Mn at the Σ13 (320)[001] symmetric tilt grain boundary in fcc Cu, 1.45 solute atoms per nm² by DFT (r2SCAN) (remark: this method missed its lab check) -> segregation energy from its most stable site in bulk Cu (negative if bound) (most stable site) -0.43 eV
gas-phase ion-pair formation e⁻ + In(O)Me → InO⁻ + CH3⁺ + e⁻ by B2GP-PLYP-D3(BJ)//ωB97X-D3(BJ) (remark: not checked against measurements) -> thermochemical threshold energy at 0 K 9.70 eV
CuAu-ordered AlGaAs₂ in P-4m2, No. 115, W dopant on a Ga site, ordered alloy by DFT (r2SCAN) -> distance from the W atom to its nearest neighbour, As (charge +1) 2.47 Å, displacement of the W atom from the lattice site (charge +1) 0.03 Å
CaAl₂ in Fd-3m, No. 227, antisite Ca on the Al sublattice by r2SCAN + dilute-defect thermodynamics (remark: not checked against measurements) -> effective formation energy at low temperature (stoichiometric crystal) 2.06 eV
pre-reaction complex of the gas-phase reaction MoO₂Br₂ + SiF(OSiH₃)₃ → MoO₂BrF + SiBr(OSiH₃)₃, singlet; second reactant: a molecular model of a fluoride; surface modeled: silica by PBE0-D3(BJ)//ωB97X-D3(BJ) (remark: not checked against measurements) -> enthalpy at 298 K relative to the separated reactants -30.2 kJ/mol
α-cristobalite SiO2(101) with 4.9 single silanols per nm², band of the torsion of OH bonded to Hf (one mode per cell) at the reacting site after the step Hf-O-H* + HfCl4 → Hf-O-HfCl3* + HCl (earlier: HfCl4 binds at O-H and loses Cl as HCl, then H2O replaces the grafted group's Cl with OH, releasing HCl (three times)), 1.6 nm² cell by r2SCAN+rVV10 (remark: not checked against measurements; the product may have lower forms; less sure, as it couples to atoms that were held) -> infrared intensity (per cell, field normal to the surface) 7.2 km/mol
elementary step CH₂CCHC(CH₂)O* → CH₂CCHCCH₂* + O* on the Si-terminated (011) surface of PtSi (axes b < a < c) by harmonic transition-state theory on r2SCAN+rVV10//rev-vdW-DF2 (remark: the same calculation in rev-vdW-DF2 missed its lab check on barriers) -> log10 of the forward rate constant in s⁻¹ (200 °C) -4.3, log10 of the forward rate constant in s⁻¹ (300 °C) -1.1, log10 of the forward rate constant in s⁻¹ (400 °C) 1.1
SiI₄* on Ni/Si-terminated NiSi(111) by r2SCAN+rVV10//rev-vdW-DF2 (remark: the same calculation in rev-vdW-DF2 missed its lab check on binding energies; some starts fell apart, so it may be short-lived) -> harmonic free energy of adsorption at 10 Pa (200 °C) 0.48 eV, harmonic free energy of adsorption at 10 Pa (300 °C) 0.74 eV, harmonic free energy of adsorption at 10 Pa (400 °C) 1.00 eV
Si in place of one Ni atom 4.2 Å below the Al/Ni-terminated NiAl(110) surface by RPBE on rescaled rev-vdW-DF2 geometries (remark: the same calculation in rev-vdW-DF2 missed its lab check on pure metals) -> substitution energy (Si taken from solid Si, Ni returned to ferromagnetic solid Ni) 2.06 eV
Rh thermal ALD on Rh(211) with Rh(acac)(CO)₂ as the precursor and H₂ as the co-reactant, doses: 10 Pa for 2 s then 100 Pa for 10 s, with 5 s purges, acac: acetylacetonate by a mean-field microkinetic model on rev-vdW-DF2 (worse than guessing on published processes) (remark: this model missed its lab check; every site acts as a step edge in the model; the precursor already loosens a ligand as it lands; the model has no sink for the precursor's carbon, so any that stays limits growth; saturation is unsure, as dense layers rebuild the surface; self-limited growth, with solid C favoured) -> net Rh growth per cycle (100 °C) 0.20 atoms/nm²
amorphous Ga-Zn oxide (Ga:Zn = 5:1), Ga atom (neighbours O at 1.82, 1.84 and 1.86 Å; nearest metal Ga at 2.77 Å; 1.89 Å from the defect) at an O vacancy (charge +1; the missing O was bonded to 2 Ga and 1 Zn; nearest metals Ga at 1.9 Å, Ga at 1.9 Å, Zn at 2.6 Å, Ga at 3.1 Å and Ga at 3.3 Å) by HSE06 on r2SCAN geometries (remark: a learned potential made the glass; this form is never the stable one in HSE06) -> net s spin on the atom (in its PAW sphere) 0.043 electrons, net p spin on the atom (in its PAW sphere) 0.081 electrons, net d spin on the atom (in its PAW sphere) 0.020 electrons
Hf7P4 in C2/m by rev-vdW-DF2 -> volume 17.8 Å³/atom
perovskite-type NaTaO₃, (001) film at +3% biaxial strain, space group Cc, pseudocubic axes a ≤ b by DFT-PBEsol (remark: not checked against measurements) -> mean polar displacement of Ta along a 0.110 Å, mean polar displacement of Ta along b 0.110 Å, mean polar displacement of Ta along c 0.001 Å
single Co adatom on one pseudomorphic layer of W grown on Mo(110) by r2SCAN+rVV10 (remark: this method missed its lab check on metal adatoms; functionals disagree on its spin; the added element's arrangement is assumed) -> adsorption energy from the free atom (negative if bound) -4.606 eV
aqueous cleavage of the Si-C bond of Si(OH)3-C2H5 (a cluster model of a low-k film, as made or after a plasma) by OH⁻, associative pathway, 3 additional explicit waters, etchant concentration 1 mol/L by PBE0-D3(BJ)/SMD//B3LYP-D4 (remark: this method missed its lab check) -> Gibbs energy barrier at 25 °C (largest rise from the reactants or any minimum reached first) 139.9 kJ/mol, log10 of the Eyring rate per bond in s⁻¹ (25 °C, 1 mol/L of etchant) -11.7
Si(100)-(2×1):H with one H per dimer Si, ordered monolayer of the alkyne C8H6 (Si-H* + R-C≡CH → Si-CH=CHR*, R = phenyl), 3.38 × 10¹⁴ molecules/cm², 2 per cell by BEEF-vdW on rev-vdW-DF2 geometries (remark: not checked against measurements) -> reaction energy per molecule (from the uncoated surface and the gas, negative if favourable) -2.15 eV